Computed values

We ran a learned potential, harmonic, on a structure that the potential relaxed and DFT didn't on BaSrSnO4 [P4/nmm] and found that its wavenumber of the lowest-lying q = 0 optical phonon computed with an ML potential (negative for an unstable mode) is 58 cm⁻¹, its highest Γ-point phonon frequency without LO-TO splitting (machine-learning potential) is 685 cm⁻¹, its lowest phonon frequency at cell-doubling wavevectors from a machine-learning potential (negative if imaginary) is -50 cm⁻¹, its most negative phonon frequency (MLIP, 0 if no imaginary modes) is -50 cm⁻¹ and its highest phonon wavenumber calculated with a machine-learning force field is 788 cm⁻¹.
When F₆HNS₂ [Imm2] is calculated with PET-MAD, harmonic (on a structure that the potential relaxed and DFT didn't), the wavenumber of the lowest-lying q = 0 optical phonon computed with an ML potential (negative for an unstable mode) is -164 cm⁻¹, the highest Γ-point phonon frequency without LO-TO splitting (machine-learning potential) is 1312 cm⁻¹, the lowest phonon frequency at cell-doubling wavevectors from a machine-learning potential (negative if imaginary) is -167 cm⁻¹, the most negative phonon frequency (MLIP, 0 if no imaginary modes) is -167 cm⁻¹ and the highest phonon wavenumber calculated with a machine-learning force field is 1639 cm⁻¹.